Simulation summary

Crystal & System & Functional & Remark & Energy above the monoclinic bulk (space group P21/c), with H$_2$O referenced to the free molecule at 0 K [meV per cation] \\
\hline
freestanding ZrO$_2$ membrane with (001) faces and 6 cation layers, derived from the centrosymmetric Pbcn polymorph & indexed on a 5.0 × 5.6 × 5.2 Å cell, with 1 H2O taken up on each face per 28 Å² cell & r2SCAN on r2SCAN+rVV10 geometries & not checked against measurements; the Pbcn crystal isn't quite a minimum; it may have no barrier to the lower form; only metastable & 353.1 \\
substrate-free Hf$_{0.5}$Zr$_{0.5}$O$_2$ film 5 cation layers thick, cut parallel to the (111) plane of the monoclinic P21/c crystal & Hf and Zr in alternate planes, with 3 H2O taken up on each face per 49 Å² cell & r2SCAN+rVV10 & not checked against measurements & 36.2 \\
a free-standing (110) film of 8 cation layers cut from monoclinic (P21/c) HfO2 & with 2 H2O taken up on each face per 38 Å² cell & r2SCAN on r2SCAN+rVV10 geometries & not checked against measurements & 54.8 \\